Computed values

[r²SCAN ΔSCF on r²SCAN+rVV10 geometries] bare Co(0001), surface Co atom (bonded to 9 Co, and to C and O of the adsorbate; level with the adsorbate-free surface's top heavy atom; one of 3 alike) beside the adsorbed product of the step CCTBA → CO* + C11H10Co2O5* (CCTBA dissociates at its Co-C bond), coverage 1.19 per nm² (remark: its lab check passed, but had no case like this; its calibration, in a metal, may not carry over; the product may have lower forms; about the mean of a spin-split line): Co 2p3/2 core-level binding energy relative to EF (calibrated against one experimental peak) = 778.31 eV